First-principles data

B substituting for W in amorphous W50Si20N30 (average over sites) was studied in RPBE on r2SCAN geometries (remark: not checked against measurements; a learned potential made the glass; some hops don't start from their lowest state; the glass settled further at some sites; sites were chosen for an easy hop of the host's atom), where its barrier to jump into a neighbouring W vacancy equals 1.44 eV.
Hf substituting for W in amorphous W64B20N16 (average over sites) was studied in r²SCAN (remark: not checked against measurements; a learned potential made the glass; some hops end in hardly any well; only 2 sites gave a value; sites were chosen for an easy hop of the host's atom), where its barrier to jump into a neighbouring W vacancy equals 0.74 eV.